Computed values

TaNb2VN4(11-20) surface in #187, 7.2 Å thick; r²SCAN (remark: doubtful: it includes the strain energy of another functional's geometry); surface energy per unit area 3.01 J m⁻²